1. hexagonal titanium gallium phosphide (Ti6Ga2P) (P-62m, no. 189): vdW-DF3-opt2 electronic density of states near the Fermi level (within about 0.4 eV) 0.976 states/eV per atom
2. rhombohedral francium ruthenium fluoride (FrRuF6) (R-3m, no. 166), (11-20) facet, d_slab = 8.1 Å: r2SCAN+D3(BJ) VBM depth below vacuum 8.23 eV
3. La3Au2As4, (010) film, about 8 Å thick (on the ordered crystal's own axes), with Sb for the outermost As: r²SCAN vacuum work function 4.24 eV
4. cubic intermetallic Ti3Sn (Pm-3m, no. 221), Zn-for-Sn substitution (Zn_Sn), x_Zn = 25%: r²SCAN electronic density of states near the Fermi level (within about 0.4 eV) 1.271 states/eV per atom
5. orthorhombic SiAs2 (Pbam, no. 55), 2D sheet, 1-layer slab: HISS VBM depth below vacuum 5.94 eV
6. Hf4InC2Te (Amm2): GGA-PBEsol atomic volume 17.1 Å^3/atom
7. triclinic Na2MnP2O7 (P-1, no. 2), Cd-for-Na substitution (Cd_Na) (5-fold site), 1 in every 8 substituted: HSE cell length a 5.379 Å, b lattice parameter 6.648 Å, length of lattice vector c 9.536 Å, mean distance between the dopant and its 5 nearest neighbours 2.568 Å, change in cell volume per atom 1.683 %
8. cubic intermetallic ScHfIrPd (F-43m, no. 216): HSE electronic density of states near the Fermi level (within about 0.4 eV) 0.456 states/eV per atom
9. orthorhombic palladium cobalt nickel germanide (Pd2Co2Ni2Ge3) (Amm2, no. 38): PBEsol+DMFT largest long-lived d-shell local moment in the paramagnetic state 0.707 μB, max. instantaneous d moment 1.524 μB, quasi-particle mass in units of the bare band mass 1.745
10. orthorhombic perovskite ScVO3, (001) facet, d_slab = 10.0 Å: r2SCAN+rVV10 highest spin magnetic moment among all atomic sites 1.584 μB
11. orthorhombic sodium lithium yttrium fluoride (NaLiY2F8) (Cmcm, no. 63), neutral F vacancy defect (Vac_F) (next to 2 Y), 24-atom supercell: DSH calculated maximum gap around the Fermi energy 8.091 eV, calculated energy of the lowest unoccupied state relative to the highest occupied state 3.446 eV, net μ_spin per cell 1 μB, highest spin magnetic moment among all atomic sites 0.060 μB
12. tetragonal intermetallic Cu4Zn3 (I4/mmm, no. 139): SG4 electronic density of states near the Fermi level (within about 0.4 eV) 0.265 states/eV per atom